Simulation summary

## RbTl2NbSe4 (I-42m, No. 121), 2 GPa
TM results
atomic volume: 28.9 Å³ per atom

## Li3PSe4 (I-42m)
LDA+U results
C13: 29.98 GPa
C33: 33.52 GPa
C44: 15.91 GPa
ν_VRH: 0.372
polycrystalline longitudinal sound velocity: 3.536 km s⁻¹
v_t (polycrystal): 1.595 km s⁻¹

## Sc2SbBi (P6_3/mmc, No. 194), +1.5% (0001) biaxial strain, out-of-plane dimension fixed
SevenNet-l3i5 (machine-learned potential) results
lowest zone-center optical phonon frequency (negative if imaginary): 44.93 cm-1

## MgY2GeO6 (R-3, No. 148)
HLE16 results
electron effective mass m*: 0.93 m₀

## CsRb2LaI6 (R3, No. 146)
LDA results
atomic volume: 49.7 Å³ per atom

## TaSnS3Te (P3m1, No. 156)
rev-vdW-DF2 results
atomic volume: 23.3 Å³ per atom

## YNi2SiP (Fmm2, No. 42)
PBEsol results
atomic volume: 14.0 Å³ per atom

## titanium monoxide (P-62m, No. 189)
PBEsol results
remark: without LO-TO splitting
maximum zone-center phonon frequency (no LO-TO splitting): 590 cm-1

## CdSnS2 (R-3m, No. 166)
HISS results
calculated band gap E_g: 0.79 eV

## Sc6Co3InGa2 (Cmmm, No. 65)
r2SCAN results
remark: doubtful
K_0: 89 GPa

## Sr2Pt2Sn (Immm, No. 71)
OFR2 results
remark: doubtful: it includes the strain energy of another functional's geometry
enthalpy of formation: -0.86 eV per atom

## LiZrIrSn (F-43m, No. 216)
PBEsol results
lowest zone-center optical phonon frequency (negative if imaginary): 155.6 cm-1
mean clamped-ion dielectric constant: 16.94
polarization-averaged long-wavelength refractive index: 4.116
birefringence (n_e − n_o): 0.000

## Cu3Au-type VPt3, uniaxial strain ε = +1.5% along [001]
r2SCAN+rVV10 results
N(E) within ~0.2 eV of E_F: 0.951 states/eV per atom
degree of spin polarisation around E_F: 62.97 %
highest spin moment of any atom: 1.680 μB
strain energy per atom: 2.469 meV per atom
axial stress under uniaxial loading (tensile positive): 3.641 GPa
experiment: unstrained VPt3 (phase not stated): ordered moment = 1 μB (for V, 1.7 K, atomically ordered)

## Ta2V2WMn (P4mm)
PBEsol results
atomic volume: 14.5 Å³ per atom

## Ta2TiVN4 (P4mm, No. 99)
r2SCAN+rVV10 results
atomic volume: 9.9 Å³ per atom

## InAlSTe (Pm)
PBEsol results
directional harmonic mean hole mass ⟨1/m_h*⟩⁻¹: 0.656 m₀
G_VRH: 18.25 GPa
VRH Young's modulus: 45.11 GPa
highest phonon frequency at q = 0 for the cell used in the calculation: 415.4 cm-1
ν_VRH: 0.236
polycrystalline longitudinal sound velocity: 3.278 km s⁻¹

## CsAu2RhCl6 (R-3, No. 148)
revTPSS results
remark: doubtful: it includes the strain energy of another functional's geometry
enthalpy of formation: -0.57 eV per atom

## wurtzite cadmium sulfide, uniaxial strain ε = +0.5% along [1-100]
PBEsol results
calculated direct band gap: 1.040 eV
experiment: unstrained CdS (wurtzite, P63mc): band gap = 2.42 eV (at Γ)

## MnGa (Cmcm)
vdW-DF-cx results
atomic volume: 13.2 Å³ per atom

## Ca3AgIn2 (P4/mmm, No. 123)
r2SCAN results
remark: doubtful
N(E) within ~0.2 eV of E_F: 0.479 states/eV per atom

## CaZr2TeO8 (Cmmm)
MS-B86bl results
atomic volume: 13.2 Å³ per atom

## NaMgCuSe2 (P2/c, No. 13)
HSE06 results
calculated direct band gap: 3.324 eV

## Ce3CrN (Pm-3m)
MACE-MPA-0 (machine-learned potential) results
polycrystalline longitudinal sound velocity: 3.941 km s⁻¹
v_t (polycrystal): 2.131 km s⁻¹
Θ_D (elastic): 248.1 K

## Mg5ZnS2Se2Te2 (P1, No. 1)
vdW-DF3-opt1 results
calculated direct band gap: 1.700 eV